Simulation summary

- trigonal CaBi2O6 in P-31m: Boltzmann equation in r2SCAN off-diagonal share of the lattice thermal conductivity at 300 K from r2SCAN Boltzmann transport 3.05 %, ratio of maximum to minimum directional lattice thermal conductivity at 300 K from the Boltzmann transport equation with the r2SCAN functional 2.20, worst-direction phonon thermal conductivity k_ph at 300 K (Boltzmann transport, r2SCAN) 3.73 W/(m K), average phonon broadening relative to mode frequency at 300 K from the BTE with the r2SCAN functional 1.51 %, BTE-calculated mean phonon thermal conductivity κ_ph at 300 K using the r²SCAN functional 6.72 W/(m K), r2SCAN orientationally averaged lattice thermal conductivity κ_lat for 20 nm grains at 300 K 2.78 W/(m K)
- rhombohedral La6UO12 in R-3: DFT-HSE06 theoretical band gap 3.96 eV
- orthorhombic BaCuSn2 in Cmcm: DFT (LDA) modulus of rigidity 33 GPa, E-modulus 83 GPa
- monoclinic Mg8V5O16 in C2/m: DFT-r2SCAN density ρ 4.06 g/cm^3, E_hull (compound itself excluded from the hull) 77 meV atom⁻¹, cohesive energy per atom 5.61 eV atom⁻¹
- half-Heusler MgPtSb(110) surface: DFT-r2SCAN WF 4.41 eV
- monoclinic Fe2Pt5 in C2/c: DFT-r2SCAN net spin moment 1.21 μB/atom
- orthorhombic VCoSi in Pnma: DFT-r2SCAN net spin moment 0.00 μB/atom
- SrMgGe in Pnma: HSE06 with spin-orbit coupling where it matters, averaged at 300 K, over all directions ⟨m_h*⟩ (HSE06) 0.47 m0
- orthorhombic TaFeAs(111) surface in Pnma: DFT-r2SCAN surface energy per unit area 1.31 J m⁻²
- orthorhombic magnesium tin nitride(320) surface: DFT-r2SCAN (remark: may be polar) surface energy per unit area 1.88 J m⁻²
- orthorhombic strontium scandate in Cmcm, temperature: 300: DFT-HSE06 BTE-predicted c-direction phonon thermal conductivity κ_ph at 300 K in HSE06 7.50 W/(m K)
- beta-MgMoO4 in C2/m: DFT-HSE06 (remark: without LO-TO splitting) highest optical phonon frequency at Γ 1018 1/cm